Calculated properties

Formula & Functional & Remark & Result \\
\hline
dissociation of adsorbed CHCHCO into adsorbed CCHCO and H on Ni(111) & RPBE//rev-vdW-DF2 & - & activation barrier from the adsorbed reactant 0.76 eV \\
the reaction CH3C(C)CHC(CH3)CHO* → CH3C(C)CC(CH3)CHO* + H* on Ru(10-11) & rev-vdW-DF2 & this method missed its lab check & activation barrier from the adsorbed reactant 0.66 eV \\
the reaction Mo((CH3)3CN)* → Mo(CH3C(CH2)(CH3)N)* + H* on Mo(110) & optB88-vdW//rev-vdW-DF2 & the same calculation in rev-vdW-DF2 missed its lab check; a bond is so stretched that an adsorbate may be little more than its pieces; a ligand is bound by another atom than usual; the barrier may be too low, as DFT didn't follow the whole path & activation barrier from the adsorbed reactant 0.83 eV \\
Al(C$_2$H$_5$)I$_2$_ads → Al(C$_2$H$_5$)I_ads + I_ads on aluminum-terminated Al$_3$Ta(110) & r2SCAN+rVV10//rev-vdW-DF2 & the same calculation in rev-vdW-DF2 missed its lab check & activation barrier from the adsorbed reactant 0.36 eV; energy of the transition state relative to the gas-phase reactant -2.00 eV \\